Calculated properties

Task: estimate the dielectric-dependent PBE0 result for the amorphous Ti0.6P0.4O2.2/GaN heterojunction (remark: a learned potential made the glass).
Answer: calculated dielectric film band gap (Eg) 5.918 eV

Task: estimate the dielectric-dependent PBE0 result for the amorphous Al0.9Y0.1O1.5/4H-SiC heterojunction (remark: a learned potential made the glass).
Answer: calculated dielectric film band gap (Eg) 7.049 eV

Q: What does dielectric-dependent PBE0 give for the amorphous In0.6Ta0.4O1.9/GaP heterojunction (remark: a learned potential made the glass; this method failed its lab check)?
A: The calculated dielectric film band gap (Eg) is 4.389 eV.

Q: What does dielectric-dependent PBE0 give for amorphous Hf0.7Ga0.3O1.85 on monolayer MoS2 (remark: a learned potential made the glass; this method failed its lab check)?
A: The calculated dielectric film band gap (Eg) is 5.968 eV.

Q: What does dielectric-dependent PBE0 give for the amorphous Ba0.9Al0.1O1.05/3C-SiC heterojunction (remark: a learned potential made the glass; this method failed its lab check)?
A: The calculated dielectric film band gap (Eg) is 4.111 eV.

Q: What does dielectric-dependent PBE0 give for the amorphous Y0.9B0.1O1.5/4H-SiC heterojunction (remark: a learned potential made the glass)?
A: The calculated dielectric film band gap (Eg) is 5.947 eV.

Task: estimate the dielectric-dependent PBE0 result for amorphous Si0.8Hf0.2O2 on monolayer MoS2 (remark: a learned potential made the glass; this method failed its lab check).
Answer: calculated dielectric film band gap (Eg) 8.956 eV

Task: estimate the dielectric-dependent PBE0 result for the amorphous Hf0.7Sn0.3O1.71N0.19/4H-SiC heterojunction (remark: a learned potential made the glass).
Answer: calculated dielectric film band gap (Eg) 4.389 eV

Q: What does dielectric-dependent PBE0 give for the amorphous InLaO3/4H-SiC heterojunction (remark: a learned potential made the glass)?
A: The calculated dielectric film band gap (Eg) is 3.831 eV.

Q: What does dielectric-dependent PBE0 give for the amorphous PrScO3/GaN heterojunction (remark: a learned potential made the glass; 4f levels left out)?
A: The calculated dielectric film band gap (Eg) is 5.340 eV.

Task: estimate the dielectric-dependent PBE0 result for the amorphous Ga0.8Ba0.2O1.4/InAs heterojunction (remark: a learned potential made the glass; this method failed its lab check).
Answer: calculated dielectric film band gap (Eg) 5.283 eV

Task: estimate the dielectric-dependent PBE0 result for the amorphous Ta0.9Ga0.1O2.4/GaN heterojunction (remark: a learned potential made the glass).
Answer: calculated dielectric film band gap (Eg) 5.657 eV

Task: estimate the dielectric-dependent PBE0 result for the amorphous Ge0.7Hf0.3O2/MoTe2 monolayer heterojunction (remark: a learned potential made the glass; this method failed its lab check).
Answer: calculated dielectric film band gap (Eg) 6.585 eV

Q: What does dielectric-dependent PBE0 give for amorphous Zr0.9La0.1O1.42N0.35 on monolayer WS2 (remark: a learned potential made the glass; this method failed its lab check)?
A: The calculated dielectric film band gap (Eg) is 4.137 eV.

Task: estimate the dielectric-dependent PBE0 result for the amorphous Hf0.7Al0.3O1.85/GaN heterojunction (remark: a learned potential made the glass).
Answer: calculated dielectric film band gap (Eg) 6.378 eV

Q: What does dielectric-dependent PBE0 give for amorphous Zr0.7Al0.3O1.35N0.34 on GaN (remark: a learned potential made the glass)?
A: The calculated dielectric film band gap (Eg) is 4.483 eV.